{"formula": "SnS-type Sn2STe monolayer, SnS side up and SnTe side down", "case": "diagonal-displacement phase, variable-cell relaxed", "xc": "PBEsol", "remark": "not checked against measurements", "energy difference ΔE relative to the polar phase [meV per 4-atom cell]": 20.47}
{"formula": "ML SnS (SnS structure)", "case": "at -4% biaxial strain, in a form that is relaxed from a start with the two planes slid opposite ways, and the metals close together between the chalcogens, on the polar form's lattice", "xc": "LDA", "remark": "not checked against measurements; the gap closes, so it's sensitive to the k-mesh; it has no polar well", "energy difference ΔE relative to the polar phase [meV per 4-atom cell]": 577.46}
{"formula": "SnS-type Janus monolayer PbGeTe2 having Ge–Te atoms on the top face and Pb–Te atoms on the bottom face", "case": "zero polar displacement, clamped to the polar-phase cell", "xc": "HSE06 on r2SCAN+rVV10 geometries", "remark": "not checked against measurements", "energy difference ΔE relative to the polar phase [meV per 4-atom cell]": 150.58}
{"formula": "single layer of SnS-type SiGeSeTe with Si and Te in the upper sublayer and Ge and Se in the lower sublayer", "case": "with the ferroelectric distortion removed, cell fully relaxed", "xc": "PBEsol", "remark": "not checked against measurements; the gap closes, so it's sensitive to the k-mesh", "energy difference ΔE relative to the polar phase [meV per 4-atom cell]": 21.47}
{"formula": "an SnS-type monolayer of SnSe", "case": "at +2% biaxial strain, in a form that is relaxed from a start with the two planes slid opposite ways, and the metals close together between the chalcogens, on the polar form's lattice", "xc": "LDA", "remark": "not checked against measurements", "energy difference ΔE relative to the polar phase [meV per 4-atom cell]": 329.31}
{"formula": "SnS-type Janus monolayer SiGeSe2 having Si–Se atoms on the top face and Ge–Se atoms on the bottom face", "case": "zero polar displacement, clamped to the polar-phase cell", "xc": "HSE06 on r2SCAN+rVV10 geometries", "remark": "not checked against measurements", "energy difference ΔE relative to the polar phase [meV per 4-atom cell]": 896.77}
{"formula": "single layer of SnS-type SnSiSSe with Si and S in the upper sublayer and Sn and Se in the lower sublayer", "case": "zero polar displacement, clamped to the polar-phase cell", "xc": "HSE06 on r2SCAN+rVV10 geometries", "remark": "not checked against measurements", "energy difference ΔE relative to the polar phase [meV per 4-atom cell]": 1131.37}
{"formula": "SnS-type Sn2SSe monolayer, SnS side up and SnSe side down", "case": "second-lowest form kept from a search in a 2×2 cell, on the polar form's lattice, space group P1", "xc": "r2SCAN+rVV10", "remark": "not checked against measurements; only roughly relaxed, and may have returned to the polar or another known form", "energy difference ΔE relative to the polar phase [meV per 4-atom cell]": 27.00, "magnitude of the electrostatic potential step across it [V]": 0.01, "distance between the top and bottom atomic planes [angstrom]": 2.94}
{"formula": "SnS-type Ge2STe monolayer, GeS side up and GeTe side down", "case": "diagonal-displacement phase, variable-cell relaxed", "xc": "r2SCAN+rVV10", "remark": "not checked against measurements; the gap closes away from the polar form, so it's sensitive to the k-mesh", "energy difference ΔE relative to the polar phase [meV per 4-atom cell]": 77.15}
{"formula": "single layer of SnS-type SiSe", "case": "in a form with the cell's two metals shifted opposite ways, on the polar form's lattice", "xc": "r2SCAN", "remark": "not checked against measurements; the gap closes away from the polar form, so it's sensitive to the k-mesh; the gap closes, so it's sensitive to the k-mesh", "energy difference ΔE relative to the polar phase [meV per 4-atom cell]": 319.15}
{"formula": "single layer of SnS-type PbSnSSe with Sn and Se in the upper sublayer and Pb and S in the lower sublayer", "case": "with the ferroelectric distortion removed, cell fully relaxed", "xc": "PBEsol", "remark": "not checked against measurements; it has no polar well", "energy difference ΔE relative to the polar phase [meV per 4-atom cell]": 0.01}
{"formula": "single layer of SnS-type PbSnSeTe with Sn and Se in the upper sublayer and Pb and Te in the lower sublayer", "case": "with the ferroelectric distortion removed, cell fully relaxed", "xc": "PBEsol", "remark": "not checked against measurements", "energy difference ΔE relative to the polar phase [meV per 4-atom cell]": 30.39}
{"formula": "SnS-type Janus monolayer SnSiTe2 having Si–Te atoms on the top face and Sn–Te atoms on the bottom face", "case": "zero polar displacement, clamped to the polar-phase cell", "xc": "PBEsol", "remark": "not checked against measurements", "energy difference ΔE relative to the polar phase [meV per 4-atom cell]": 74.58}